DFT results

YWC2 (Pnma) by DFT (r2SCAN) -> mean Bader charge (Y) 1.82 e, mean Bader charge (W) 1.60 e, mean Bader charge (C) -1.71 e
tetragonal MnCrGeO₆ (P4₂nm) by r2SCAN+U -> mean Bader charge (Mn) 2.07 e, mean Bader charge (Cr) 2.13 e, mean Bader charge (Ge) 2.58 e, mean Bader charge (O) -1.13 e
orthorhombic TaWNi₆ (Pmm2) by DFT (r2SCAN) -> mean Bader charge (Ta) 1.38 e, mean Bader charge (W) 0.83 e, mean Bader charge (Ni) -0.37 e
orthorhombic LaYGaGe (Amm2) by DFT (r2SCAN) -> mean Bader charge (La) 1.24 e, mean Bader charge (Y) 1.54 e, mean Bader charge (Ga) -1.14 e, mean Bader charge (Ge) -1.64 e
tetragonal La₂Mg₂Co (P4/mmm) by DFT (r2SCAN) -> mean Bader charge (La) 0.89 e, mean Bader charge (Mg) 0.25 e, mean Bader charge (Co) -2.28 e
MoAlGe (P3212) by DFT (r2SCAN) -> mean Bader charge (Mo) -0.59 e, mean Bader charge (Al) 1.52 e, mean Bader charge (Ge) -0.93 e
C9H13N3O4 (P-1) by r2SCAN+rVV10 -> mean Bader charge (C) 0.68 e, mean Bader charge (H) 0.23 e, mean Bader charge (O) -1.26 e, mean Bader charge (N) -1.35 e
Cs2RuF6 (I4/mmm) by DFT (r2SCAN) -> mean Bader charge (Cs) 0.94 e, mean Bader charge (Ru) 2.17 e, mean Bader charge (F) -0.68 e
LiBa2AlSi2 (Ibam) by DFT (r2SCAN) -> mean Bader charge (Li) 0.85 e, mean Bader charge (Ba) 1.14 e, mean Bader charge (Al) 1.45 e, mean Bader charge (Si) -2.30 e
Mn7Fe3 (P21) by DFT (r2SCAN) -> mean Bader charge (Mn) 0.18 e, mean Bader charge (Fe) -0.42 e
KYTi2O6 (C2/c) by DFT (r2SCAN) -> mean Bader charge (K) 0.86 e, mean Bader charge (Y) 2.27 e, mean Bader charge (Ti) 2.25 e, mean Bader charge (O) -1.27 e
rhombohedral Sr₂NiPt (R3m) by r2SCAN+rVV10 -> mean Bader charge (Sr) 0.94 e, mean Bader charge (Ni) -0.41 e, mean Bader charge (Pt) -1.47 e
tetragonal Ca₂PdZn₄Si₃ (P-4m2) by DFT (r2SCAN) -> mean Bader charge (Ca) 1.40 e, mean Bader charge (Pd) -0.72 e, mean Bader charge (Zn) 0.01 e, mean Bader charge (Si) -0.70 e
tetragonal Ba₂In₄Ga₃Al (P-4m2) by DFT (r2SCAN) -> mean Bader charge (Ba) 1.24 e, mean Bader charge (In) -0.36 e, mean Bader charge (Ga) -0.45 e, mean Bader charge (Al) 0.33 e
rhombohedral YSc₂S₂ (R-3m) by DFT (r2SCAN) -> mean Bader charge (Y) 1.71 e, mean Bader charge (Sc) 0.83 e, mean Bader charge (S) -1.69 e
CsS3 (P-1) by r2SCAN+rVV10 -> mean Bader charge (Cs) 0.82 e, mean Bader charge (S) -0.27 e